Calculated properties

r²SCAN gives BaCaCdSb2 in Cmc21 a crystal density of 5.293 g cm⁻³, a mean nearest-neighbour (NN) spacing of 3.074 angstrom, a cell length a of 4.751 angstrom, a lattice parameter b of 18.82 angstrom, a unit-cell parameter c of 7.483 angstrom and a Cd-site bond length averaged over the 4 nearest neighbours of 2.921 angstrom. HSE06 predicts that InAlAg2SeS3 in P1, triclinic has a crystal density of 4.632 g cm⁻³, a mean nearest-neighbour (NN) spacing of 2.383 angstrom, a cell length a of 5.860 angstrom, a lattice parameter b of 5.929 angstrom, a unit-cell parameter c of 6.866 angstrom and a mean interatomic distance between indium and its 4 nearest neighbouring atoms of 2.505 angstrom. r²SCAN gives NiRuZrSi2 in I-4m2, tetragonal a crystal density of 7.056 g cm⁻³, a mean nearest-neighbour (NN) spacing of 2.441 angstrom, a cell length a of 3.818 angstrom, a unit-cell parameter c of 9.919 angstrom and a Ni-site bond length averaged over the 4 nearest neighbours of 2.315 angstrom. r²SCAN predicts that Ga4Nb3Ta in Cm, monoclinic has a crystal density of 9.351 g cm⁻³, a mean nearest-neighbour (NN) spacing of 2.533 angstrom, a cell length a of 7.074 angstrom, a lattice parameter b of 7.477 angstrom, a unit-cell parameter c of 5.265 angstrom and a β (conventional cell) of 109.6 degrees.